{"compound": "CdMg₂S₃", "space_group": "Fdd2", "method": "r2SCAN meta-GGA", "Cd 4d orbital occupancy per atom": 10, "band center ε_4d − E_VBM of occupied Cd states [eV]": -7.04, "S 3p orbital occupancy per atom": 5.4, "band center ε_3p − E_VBM of occupied S states [eV]": -1.51}
{"compound": "MnTi₃V₂P₆O₂₄", "space_group": "R3", "method": "r2SCAN+U", "Mn 3d orbital occupancy per atom": 5.2, "band center ε_3d − E_VBM of occupied Mn states [eV]": -2.08, "Ti 3d orbital occupancy per atom": 1.9, "band center ε_3d − E_VBM of occupied Ti states [eV]": -6.18, "V 3d orbital occupancy per atom": 3.4, "band center ε_3d − E_VBM of occupied V states [eV]": -0.90}
{"compound": "TiHfGe", "space_group": "I4/mmm", "method": "r2SCAN meta-GGA", "Hf 5d orbital occupancy per atom": 3.1, "EF-referenced center of mass of the occupied Hf 5d partial DOS [eV]": -1.98, "Ti 3d orbital occupancy per atom": 2.9, "EF-referenced center of mass of the occupied Ti 3d partial DOS [eV]": -1.57, "Ge 4s orbital occupancy per atom": 1.3, "EF-referenced center of mass of the occupied Ge 4s partial DOS [eV]": -9.20}
{"compound": "Pd₂LuEu", "space_group": "P4/mmm", "method": "r2SCAN meta-GGA", "Lu 4f orbital occupancy per atom": 14, "EF-referenced center of mass of the occupied Lu 4f partial DOS [eV]": -5.09, "Pd 4d orbital occupancy per atom": 9.3, "EF-referenced center of mass of the occupied Pd 4d partial DOS [eV]": -3.29}
{"compound": "BaAgAuGeS4", "space_group": "C2", "method": "r2SCAN+rVV10", "Ag 4d orbital occupancy per atom": 9.8, "band center ε_4d − E_VBM of occupied Ag states [eV]": -4.24, "Ba 5p orbital occupancy per atom": 6.0, "band center ε_5p − E_VBM of occupied Ba states [eV]": -13.55, "Au 5d orbital occupancy per atom": 9.6, "band center ε_5d − E_VBM of occupied Au states [eV]": -4.03}
{"compound": "Ga₂Pd₈Hf", "space_group": "C2/m", "method": "r2SCAN meta-GGA", "Ga 4p orbital occupancy per atom": 2.1, "EF-referenced center of mass of the occupied Ga 4p partial DOS [eV]": -3.80}
{"compound": "V9W4", "space_group": "R-3m", "method": "r2SCAN meta-GGA", "V 3d orbital occupancy per atom": 4.0, "EF-referenced center of mass of the occupied V 3d partial DOS [eV]": -1.73, "W 5d orbital occupancy per atom": 5.0, "EF-referenced center of mass of the occupied W 5d partial DOS [eV]": -2.26}
{"compound": "BaSr2Au4", "space_group": "Immm", "method": "r2SCAN meta-GGA", "Ba 5p orbital occupancy per atom": 6.0, "EF-referenced center of mass of the occupied Ba 5p partial DOS [eV]": -14.16, "Au 5d orbital occupancy per atom": 9.9, "EF-referenced center of mass of the occupied Au 5d partial DOS [eV]": -4.53}